Relaxed structures from a DFT study of Mg on Al's site at the As core of the 90° Shockley partial in AlAs (F-43m)

They can include metastable forms and reference structures, such as a clean host or a free molecule. Learned potentials proposed many of the starting structures, and made any amorphous part.

The defect in the dipole's cell (Al287As288Mg, charge -2, net moment 1 μB), relaxed in r2SCAN:
576
Lattice="19.6482 -19.728 0.0167 22.0094 19.728 -0.0284 0 0 16.0645" pbc="T T T"
As 15.681 -13.563 0.009
As 20.339 -6.992 0.005
As 27.232 -7.002 0.004
Al 22.657 -6.163 0.003
Al 29.541 -6.206 0.02
Al 8.613 -6.125 0.01
As 29.6 -3.752 0.018
As 8.519 -3.668 0.011
As 22.778 -3.704 0.006
Al 3.818 -2.865 0.001
Al 18.209 -2.874 0.001
Al 25.097 -2.864 -0.004
As 18.573 -0.432 -0.006
Al 1.107 0.415 0.003
Al 7.933 0.402 0.032
As 21.191 2.869 -0.003
Al 23.524 3.705 -0.003
Al 16.689 3.751 -0.001
As 30.658 6.087 0.028
As 16.758 6.193 0.004
As 23.639 6.166 -0.001
Al 19.055 6.997 -0.001
Al 25.973 6.981 0.004
Al 32.997 6.986 0.013
As 12.157 9.422 -0.015
As 19.072 9.448 0
As 26.004 9.448 -0.004
Al 14.46 10.217 0.022
Al 21.373 10.278 -0.009
Al 28.336 10.271 0.004
As 21.329 12.737 -0.018
As 28.303 12.74 -0.014
Al 16.723 13.484 -0.011
Al 23.635 13.564 -0.02
As 3.445 -0.418 0.063
Al 30.586 3.579 0.094
As 14.434 12.659 0.061
Al 31.915 -3.009 0.198
Al 13.975 0.612 0.25
As 32.461 -0.606 0.686
Al 11.651 0.605 1.358
As 34.776 -0.598 1.721
Al 12.193 -6.062 1.948
As 12.259 -3.576 1.855
As 28.763 -0.493 1.945
As 10.97 2.931 1.918
As 16.982 -16.843 2
Al 19.288 -16.021 2.009
As 19.177 -13.561 2.009
As 26.069 -13.526 1.987
Al 14.453 -12.745 2.011
Al 21.484 -12.741 2.009
As 14.489 -10.26 2.007
As 21.453 -10.281 2.008
As 28.341 -10.277 1.995
Al 23.758 -9.451 2.01
Al 30.656 -9.522 2.007
Al 9.833 -9.4 2.026
Al 16.817 -9.441 2.012
As 30.646 -7.092 2.012
As 16.86 -6.972 2.018
As 23.787 -6.996 2.01
As 9.842 -6.903 2.016
Al 19.195 -6.161 2.015
Al 26.096 -6.187 2.007
As 5.036 -3.673 2.018
As 19.324 -3.699 2.023
As 26.181 -3.732 2.004
Al 35.147 -3.023 1.994
Al 21.661 -2.865 2.013
Al 28.489 -2.942 2.012
Al 14.701 -2.82 1.985
As 21.97 -0.413 2.014
Al 4.649 0.422 2.047
Al 17.542 0.402 2.035
Al 24.306 0.43 1.979
Al 39.34 0.437 1.961
As 4.234 2.869 1.992
As 17.767 2.863 2.007
As 24.671 2.877 2.008
Mg 34.148 3.55 1.982
Al 20.07 3.698 2.011
Al 27.043 3.677 2.01
Al 6.494 3.755 1.958
Al 13.236 3.792 1.969
As 27.139 6.15 2.013
As 13.298 6.228 2.003
As 20.182 6.158 2.008
As 34.148 6.162 1.992
Al 29.497 6.942 2.037
Al 8.717 7.012 1.955
Al 15.608 6.982 2.011
Al 22.493 6.993 2.007
As 15.617 9.424 2.024
As 29.52 9.439 2.012
As 22.527 9.457 2.002
Al 17.913 10.247 2.008
Al 24.846 10.285 2.002
As 17.874 12.699 2.004
As 24.815 12.751 1.992
Al 20.163 13.541 1.992
Al 27.137 13.59 1.996
As 20.049 15.996 1.975
Al 22.332 16.847 1.973
As 22.008 19.301 1.978
Al 32.937 -6.302 2.108
Al 7.36 -2.792 2.053
As 15.268 -0.425 2.063
As 31.637 2.715 2.14
As 32.894 -3.869 2.234
As 7.029 -0.343 2.174
Al 30.997 0.384 2.407
As 11.794 -0.39 3.673
Al 11.202 -2.762 3.925
As 38.139 -0.433 3.904
Al 27.684 0.404 3.923
Al 35.766 0.435 3.875
Al 9.868 3.784 3.947
As 20.453 -16.853 4.014
Al 22.749 -16.026 4.02
As 15.678 -13.571 4.005
As 22.634 -13.569 4.017
Al 17.997 -12.747 4.014
Al 24.931 -12.744 4.011
As 10.985 -10.254 4.04
As 17.983 -10.28 4.015
As 24.888 -10.293 4.015
Al 20.303 -9.459 4.016
Al 27.191 -9.495 4.008
Al 13.316 -9.401 4.006
As 27.186 -7.058 4.016
As 20.345 -6.997 4.018
As 13.338 -6.908 3.99
Al 29.503 -6.341 4.02
Al 22.66 -6.165 4.017
Al 15.697 -6.125 4.025
Al 8.687 -6.007 4.028
As 29.484 -3.927 4.006
As 36.289 -3.775 4.02
As 15.799 -3.657 4.038
As 22.782 -3.707 4.018
As 8.716 -3.49 4.033
Al 3.799 -2.875 4.017
Al 18.181 -2.857 4.03
Al 25.101 -2.88 4.012
As 3.454 -0.423 4.011
As 25.376 -0.425 4
Al 1.134 0.421 3.992
Al 14.09 0.388 4.038
As 35.51 2.839 4.044
As 14.325 2.861 3.963
As 21.199 2.872 4.022
As 7.568 3.013 3.993
Al 16.624 3.68 4.007
Al 23.529 3.711 4.017
Al 37.796 3.683 3.992
As 16.726 6.138 4.016
As 9.861 6.229 3.958
As 23.649 6.176 4.015
Al 12.159 7.014 4.006
Al 19.03 6.965 4.014
Al 25.983 6.998 4.016
Al 33.004 6.98 3.987
As 12.153 9.449 4.014
As 19.059 9.422 4.012
As 26.027 9.473 4.009
Al 14.468 10.203 4.037
Al 21.361 10.263 4.01
Al 28.362 10.313 4.011
As 21.322 12.722 4
As 28.364 12.804 3.999
Al 16.725 13.5 4.016
Al 23.627 13.554 3.997
As 23.506 16.012 3.983
Al 18.887 16.848 3.969
As 18.557 -0.414 4.093
Al 20.892 0.42 4.051
As 28.165 2.835 4.056
Al 30.58 3.599 4.122
As 30.656 6.097 4.068
As 14.453 12.636 4.071
Al 31.699 -3.049 4.238
Al 8.049 0.613 4.267
As 31.173 -0.636 4.75
Al 10.368 0.603 5.38
As 28.884 -0.622 5.797
As 34.825 -0.5 5.887
Al 39.309 0.422 5.922
As 10.982 2.936 5.934
As 16.993 -16.851 6.02
Al 19.298 -16.027 6.028
As 19.172 -13.565 6.024
As 26.067 -13.525 6.035
Al 14.51 -12.736 6.013
Al 21.482 -12.745 6.026
As 14.492 -10.258 6.01
As 21.448 -10.285 6.027
As 28.341 -10.278 6.018
Al 23.754 -9.458 6.021
Al 30.651 -9.505 6.042
Al 9.829 -9.394 6.04
Al 16.825 -9.446 6.021
As 16.87 -6.982 6.019
As 23.778 -7.004 6.027
As 9.84 -6.901 6.037
Al 19.204 -6.165 6.026
Al 26.09 -6.212 6.027
Al 12.19 -6.062 6.019
As 26.16 -3.762 6.029
As 5.013 -3.704 6.017
As 19.34 -3.707 6.025
As 12.248 -3.573 6.021
Al 28.473 -3.04 6.009
Al 35.127 -2.955 6.011
Al 21.679 -2.869 6.03
Al 7.324 -2.809 6.025
As 22.027 -0.421 6.041
Al 24.348 0.434 6.029
As 4.224 2.874 6.018
As 17.741 2.861 6.024
As 24.659 2.885 6.036
Al 13.268 3.725 5.98
Al 20.056 3.69 6.024
Al 27.013 3.698 6.037
Al 34.307 3.672 6.022
Al 6.494 3.754 6.026
As 13.292 6.177 6.001
As 20.174 6.153 6.024
As 27.134 6.166 6.031
As 34.196 6.151 6.004
Al 8.719 7.006 5.978
Al 15.598 6.963 6.025
Al 22.488 6.986 6.022
Al 29.485 6.975 6.045
As 15.615 9.407 6.04
As 22.522 9.448 6.018
As 29.513 9.461 6.028
Al 17.912 10.233 6.019
Al 24.842 10.273 6.016
As 17.882 12.682 6.011
As 24.805 12.736 6.006
Al 20.163 13.549 6.004
Al 27.126 13.567 6.003
As 20.047 16.009 5.981
Al 22.333 16.855 5.988
As 22.015 19.312 5.966
As 30.642 -7.07 6.051
Al 32.946 -6.311 6.09
Al 14.661 -2.797 6.065
As 6.754 -0.41 6.099
Al 4.482 0.413 6.058
Al 17.366 0.415 6.084
As 31.951 2.83 6.135
As 32.912 -3.877 6.158
As 14.983 -0.35 6.19
Al 32.605 0.444 6.409
As 10.225 -0.406 7.678
Al 10.838 -2.787 7.934
Al 35.955 0.387 7.861
Al 9.887 3.767 7.948
As 20.452 -16.856 8.037
Al 22.744 -16.023 8.041
As 15.682 -13.565 8.03
As 22.638 -13.561 8.035
Al 18.006 -12.742 8.034
Al 24.926 -12.699 8.029
As 10.991 -10.269 8.046
As 17.98 -10.274 8.035
As 24.902 -10.25 8.032
Al 20.303 -9.453 8.036
Al 27.212 -9.452 8.026
Al 13.327 -9.435 8.024
As 13.368 -6.958 8.004
As 20.345 -6.989 8.039
As 27.234 -6.999 8.038
Al 15.718 -6.153 8.03
Al 22.666 -6.16 8.039
Al 8.612 -6.123 8.047
As 36.288 -3.808 7.998
As 8.518 -3.667 8.047
As 15.852 -3.695 8.028
As 22.801 -3.697 8.04
Al 3.819 -2.866 8.034
Al 18.213 -2.874 8.038
Al 25.129 -2.865 8.039
As 18.58 -0.431 8.033
As 25.564 -0.419 7.971
As 38.268 -0.438 7.957
Al 1.108 0.415 8.037
Al 20.901 0.418 8.031
Al 27.956 0.411 7.955
As 35.477 2.823 8.034
As 7.634 2.878 8.005
As 21.19 2.872 8.037
As 28.246 2.857 8.008
As 14.402 3.012 8.015
Al 23.521 3.708 8.043
Al 37.802 3.695 8.001
Al 16.686 3.754 8.033
As 9.857 6.21 7.982
As 16.756 6.195 8.038
As 23.639 6.169 8.035
Al 12.162 6.983 8.011
Al 19.053 7 8.033
Al 25.974 6.982 8.041
Al 32.999 6.962 8.016
As 12.156 9.421 8.023
As 26.003 9.449 8.031
As 19.07 9.45 8.032
Al 14.463 10.202 8.048
Al 21.371 10.28 8.025
Al 28.333 10.272 8.037
As 21.328 12.739 8.016
As 28.302 12.741 8.02
Al 16.726 13.476 8.014
Al 23.635 13.565 8.013
As 23.518 16.024 7.999
Al 18.889 16.828 7.99
Al 29.545 -6.212 8.056
As 29.607 -3.749 8.054
As 3.445 -0.419 8.098
Al 7.935 0.402 8.065
Al 30.651 3.628 8.099
As 30.657 6.115 8.053
As 14.44 12.64 8.08
Al 31.932 -3.032 8.221
Al 13.971 0.614 8.285
As 32.494 -0.625 8.672
Al 11.649 0.606 9.392
As 34.774 -0.63 9.752
As 12.258 -3.58 9.888
As 16.986 -16.848 10.031
Al 19.296 -16.019 10.04
As 19.178 -13.56 10.042
As 26.07 -13.523 10.02
Al 14.481 -12.772 10.043
Al 21.488 -12.737 10.042
As 14.478 -10.284 10.04
As 21.457 -10.277 10.041
As 28.339 -10.275 10.03
Al 16.814 -9.454 10.045
Al 30.652 -9.515 10.044
Al 23.764 -9.444 10.043
As 23.799 -6.987 10.044
As 9.843 -6.91 10.049
Al 19.198 -6.163 10.048
Al 26.11 -6.17 10.045
Al 12.193 -6.066 9.981
As 26.22 -3.711 10.046
Al 35.157 -3.057 10.02
Al 21.68 -2.862 10.046
Al 14.701 -2.821 10.017
As 28.876 -0.453 10.018
As 22.033 -0.412 10.031
Al 24.398 0.419 9.999
Al 39.321 0.427 9.987
As 4.242 2.87 10.024
As 10.969 2.933 9.951
As 17.764 2.865 10.041
As 24.701 2.873 10.033
Al 34.201 3.58 10.031
Al 20.065 3.702 10.045
Al 6.5 3.757 9.991
Al 13.235 3.793 10.002
As 27.149 6.141 10.042
As 34.153 6.082 10.024
As 13.298 6.228 10.037
As 20.18 6.161 10.041
Al 8.718 7.014 9.989
Al 15.606 6.984 10.046
Al 22.491 6.996 10.042
As 29.519 9.44 10.046
As 22.525 9.458 10.035
Al 17.911 10.248 10.041
Al 24.843 10.286 10.036
As 17.871 12.699 10.036
As 24.813 12.752 10.025
Al 20.159 13.546 10.024
Al 27.135 13.59 10.03
As 20.041 16.003 10.004
Al 22.327 16.848 10.004
As 21.994 19.301 10.006
Al 9.834 -9.409 10.06
As 30.64 -7.083 10.056
As 16.859 -6.982 10.051
Al 32.944 -6.334 10.126
As 5.035 -3.673 10.051
As 19.336 -3.7 10.054
Al 28.537 -2.908 10.07
Al 7.359 -2.79 10.086
As 15.266 -0.426 10.095
Al 4.651 0.423 10.08
Al 17.54 0.404 10.067
Al 27.079 3.664 10.051
Al 29.499 6.947 10.075
As 15.615 9.425 10.059
As 32.916 -3.917 10.234
As 7.03 -0.342 10.207
As 31.773 2.795 10.15
Al 31.164 0.404 10.426
As 11.792 -0.39 11.705
As 38.121 -0.427 11.936
Al 35.725 0.398 11.899
As 20.464 -16.853 12.039
Al 22.758 -16.022 12.049
As 15.678 -13.577 12.049
As 22.638 -13.565 12.049
Al 18.003 -12.749 12.05
Al 24.934 -12.736 12.044
As 17.982 -10.283 12.049
As 24.894 -10.284 12.048
Al 20.304 -9.458 12.049
Al 27.196 -9.478 12.042
Al 13.317 -9.411 12.043
As 20.349 -6.996 12.05
As 13.338 -6.916 12.021
As 22.8 -3.702 12.05
Al 3.796 -2.875 12.048
Al 11.201 -2.762 11.956
As 3.451 -0.423 12.04
As 25.443 -0.42 12.032
Al 1.13 0.42 12.019
As 35.451 2.844 12.006
As 14.323 2.861 11.996
As 21.206 2.871 12.045
As 7.57 3.014 12.026
Al 16.621 3.683 12.04
Al 23.539 3.703 12.04
Al 37.794 3.683 12.007
Al 9.869 3.785 11.981
As 9.861 6.23 11.991
As 23.653 6.17 12.042
Al 12.158 7.016 12.039
Al 19.028 6.968 12.047
Al 25.988 6.993 12.045
As 19.057 9.425 12.046
As 12.152 9.451 12.048
As 26.026 9.469 12.038
Al 21.359 10.265 12.042
Al 28.36 10.311 12.046
As 21.319 12.724 12.031
As 28.364 12.802 12.031
Al 23.624 13.555 12.03
As 23.502 16.013 12.014
Al 18.88 16.85 12.003
As 10.993 -10.282 12.061
As 27.198 -7.038 12.053
Al 29.507 -6.284 12.063
Al 22.666 -6.159 12.051
Al 15.697 -6.129 12.056
Al 8.685 -6.007 12.057
As 29.522 -3.864 12.073
As 36.287 -3.782 12.058
As 15.801 -3.66 12.067
As 8.714 -3.49 12.064
Al 18.184 -2.858 12.056
Al 25.125 -2.868 12.057
As 18.571 -0.415 12.112
Al 14.088 0.388 12.068
Al 20.913 0.416 12.061
Al 27.789 0.374 12.066
As 28.222 2.829 12.079
As 16.724 6.142 12.051
As 30.656 6.094 12.105
Al 33 6.945 12.051
Al 14.467 10.205 12.074
As 14.449 12.637 12.11
Al 16.722 13.495 12.05
Al 31.777 -3.025 12.224
Al 30.637 3.6 12.179
Al 8.049 0.614 12.3
As 31.478 -0.641 12.588
Al 10.368 0.603 13.412
As 16.996 -16.854 14.03
Al 19.3 -16.027 14.043
As 14.491 -10.262 14.047
As 28.342 -10.274 14.049
Al 12.19 -6.063 14.048
As 5.012 -3.705 14.048
As 12.249 -3.574 14.05
As 28.941 -0.53 13.996
As 34.873 -0.502 13.963
Al 24.344 0.426 14.043
Al 39.308 0.417 13.956
As 10.982 2.936 13.967
Al 13.269 3.725 14.012
Al 20.06 3.687 14.049
As 13.293 6.177 14.032
Al 8.719 7.01 14.01
Al 22.491 6.982 14.05
As 22.523 9.446 14.047
Al 24.842 10.271 14.047
As 17.879 12.684 14.049
As 24.805 12.735 14.036
Al 20.161 13.549 14.037
Al 27.125 13.567 14.034
As 20.043 16.009 14.013
Al 22.33 16.854 14.02
As 22.015 19.312 13.994
As 19.173 -13.565 14.06
As 26.067 -13.523 14.067
Al 14.507 -12.74 14.064
Al 21.483 -12.743 14.059
As 21.451 -10.283 14.059
Al 23.757 -9.451 14.053
Al 30.65 -9.495 14.072
Al 9.828 -9.396 14.061
Al 16.823 -9.448 14.056
As 30.642 -7.061 14.081
As 16.868 -6.984 14.051
As 23.785 -6.998 14.06
As 9.839 -6.903 14.059
Al 32.944 -6.292 14.131
Al 19.203 -6.166 14.056
Al 26.095 -6.188 14.062
As 19.337 -3.708 14.052
As 26.187 -3.742 14.07
Al 35.131 -2.953 14.054
Al 21.675 -2.87 14.054
Al 28.485 -2.912 14.063
Al 7.324 -2.809 14.055
Al 14.662 -2.797 14.093
As 6.753 -0.41 14.129
As 22.022 -0.423 14.059
Al 4.48 0.413 14.087
Al 17.372 0.413 14.105
As 4.224 2.875 14.051
As 17.743 2.86 14.051
As 24.669 2.879 14.052
Al 27.027 3.694 14.054
Al 34.301 3.659 14.071
Al 6.494 3.756 14.059
As 34.195 6.141 14.059
As 20.176 6.151 14.053
As 27.135 6.163 14.059
Al 15.597 6.967 14.06
Al 29.488 6.965 14.095
As 15.613 9.413 14.079
As 29.514 9.454 14.059
Al 17.911 10.236 14.054
As 32.911 -3.863 14.2
As 14.987 -0.351 14.216
As 31.948 2.808 14.198
Al 32.623 0.416 14.424
As 10.224 -0.406 15.71
Al 36.009 0.406 15.894
As 13.367 -6.953 16.034
As 36.286 -3.802 16.045
Al 10.839 -2.787 15.964
As 25.44 -0.418 16.049
As 38.302 -0.449 16.005
Al 27.805 0.391 15.953
As 28.181 2.841 16.047
As 35.548 2.799 15.992
As 7.633 2.878 16.039
As 14.405 3.011 16.047
Al 37.808 3.692 16.012
Al 9.886 3.767 15.981
As 9.857 6.21 16.013
Al 12.163 6.983 16.041
As 23.518 16.023 16.03
Al 18.893 16.822 16.03
As 20.442 -16.855 16.064
Al 22.737 -16.025 16.07
As 22.637 -13.563 16.067
Al 17.999 -12.74 16.069
Al 24.924 -12.7 16.061
As 17.981 -10.273 16.068
As 24.901 -10.251 16.063
As 10.981 -10.248 16.066
Al 20.301 -9.454 16.067
Al 27.211 -9.452 16.057
Al 13.322 -9.43 16.059
Al 15.717 -6.15 16.061
As 15.849 -3.693 16.058
Al 20.891 0.417 16.05
